First-principles data

With HSE06, we obtain for AsClNa6O5 (#216) a theoretical direct band gap of 3.68 eV and a theoretical band gap including spin-orbit coupling of 3.65 eV.

With r2SCAN+rVV10, we obtain for NiPd2Se6 (C2/m) a reflectance dip wavelength of 700 nm and a dip reflectance of 52 %.

With r2SCAN, we obtain for Pt2Al3 (P-3m1) a plasma energy of 5.54 eV, a root-mean-square Fermi velocity of 10.6 ×10⁵ m/s, a product of electrical resistivity ρ and carrier mean free path λ of 17.3 ×10⁻¹⁶ Ω m², a lowest free-carrier plasma energy of 4.31 eV, a largest principal plasma frequency of 6.06 eV and a product of resistivity and electron mean free path along the most favourable axis of 14.4 ×10⁻¹⁶ Ω m².

Calculations on HfO5SrV (#15) with r2SCAN+U shifted to the HSE06 gap yield a n (λ = 589 nm, E at 7° to a) of 1.95, a n (λ = 589 nm, E nearly ⊥ ab) of 1.99 and an index of refraction along b at a wavelength of 589 nm of 2.03.

With r2SCAN+rVV10, we obtain for In4MnSe8Zn (#81) a distance between the nearest zinc and selenium atoms of 2.47 Å, a distance between the nearest manganese and selenium atoms of 2.53 Å and a distance between the nearest indium and selenium atoms of 2.60 Å.

Calculations on Ga2P2Sr (#194) with r2SCAN yield an E above hull of 12 meV atom⁻¹, a cohesive energy of 3.64 eV atom⁻¹ and a mass density of 4.29 g cm⁻³.

With r2SCAN, we obtain for Ba2Pt3CuSb4 (P-4m2) an E_form of -0.82 eV atom⁻¹.

Calculations on Ag2Mg5Sc4 (#10) with r2SCAN (remark: elastically unstable) yield an elastic tensor component C46 of -8.9 GPa.

Calculations on LiRbSe5U2 (#140) with r2SCAN+rVV10 yield a VBM offset between the two spin channels of 0.24 eV and a fully spin-polarised energy range at the bottom of the conduction band of 0.76 eV.

With r2SCAN+U, we obtain for Zn2VWO6 (P21/c) a maximum sphere-projected spin moment of 1.54 μB, an average spin splitting within 1 eV below the valence band maximum of 0.046 eV, an average spin splitting within 1 eV above the conduction band minimum of 0.070 eV and an energy of the lowest competing magnetic order relative to the lowest altermagnetic order of 6.0 meV per magnetic atom.

With r2SCAN, we obtain for BaInNi2 (#166) an interband imaginary permittivity ε″ at 0.5 eV of 55, an interband imaginary permittivity ε″ at 0.75 eV of 17, an interband imaginary permittivity ε″ at 1 eV of 9.8, an interband imaginary permittivity ε″ at 1.25 eV of 12, an interband imaginary permittivity ε″ at 1.5 eV of 15 and an interband imaginary permittivity ε″ at 2 eV of 13.

Calculations on Na5InO4 (Pmmn) with r2SCAN yield an EFG tensor eigenvalue Vzz for In of 4.52 ×10²¹ V/m², an asymmetry parameter of the electric field gradient at In of 0.59, a modulus of the indium nuclear quadrupole coupling e²Qq/h of 84.3 MHz and a maximum indium nuclear quadrupole resonance (NQR) frequency of 13.6 MHz.